Simulation summary

- a-HfO2 (6.7 OH/nm²), reaction CH3O3S* + H2O → MeSO3H + OH* at a full inhibitor layer of methanesulfonic acid (bound by MeSO3H + OH* → CH3SO3* + H2O; 4.2 per nm²), simulation cell cross-section 1.19 nm²: r2SCAN+rVV10 (remark: one patch of a glass that a learned potential made) partial charge of the reacting H atom at the transition state from Bader analysis 0.65 e
- β-Si3N4(0001) with 6.0 Si-H/nm² and 6.0 NH/nm², reaction Si-H* + SiMe3(NMe2) → Si-NMe2* + SiHMe3 (SiMe3(NMe2) = (dimethylamino)trimethylsilane), simulation cell cross-section 1.50 nm²: r2SCAN+rVV10 partial charge of the reacting H atom at the transition state from Bader analysis -0.69 e, partial charge of the reacting N atom at the transition state from Bader analysis -1.49 e